Q: What does ωB97M-V/SMD//B3LYP-D4 with no outer waters give for the aqueous species TiO(C6H4O2)(OH)2²⁻ (distorted square pyramidal, singlet, ligand bound by 2 phenolic O; ligand, in any protonation state: catecholate)?
A: The lowest Wiberg bond order from Ti to the ligand's phenolic O is 0.46, the highest Wiberg bond order from Ti to the ligand's phenolic O is 0.49, the WBI(Ti–O_oxo) is 1.67, the minimum titanium–hydroxide Wiberg bond index is 0.65 and the largest Ti–hydroxide Wiberg bond order is 0.72.